First-principles data

We ran BLYP on the orthorhombic Ta<sub>3</sub>WMo<sub>8</sub>(001) surface (Immm) (d<sub>slab</sub> = 9.5 Å) and found that its density of states within about 0.2 eV of the Fermi energy is 0.899 states/eV per atom.
We ran r2SCAN on the (110) surface of CoNiAs (F-43m) (7.6 Å film) and found that its density of states within about 0.2 eV of the Fermi energy is 0.852 states/eV per atom.
We ran HSE06 on the tetragonal ZrCr<sub>2</sub>Al<sub>4</sub>(101) surface (I4/mmm) (d<sub>slab</sub> = 7.9 Å) and found that its density of states within about 0.2 eV of the Fermi energy is 0.272 states/eV per atom.
When a (101) film of Ca2ScPd3 (about 10 Å thick (on the ordered crystal's own axes), with La for the outermost Ca) is calculated with HSE06, the density of states within about 0.2 eV of the Fermi energy is 0.522 states/eV per atom.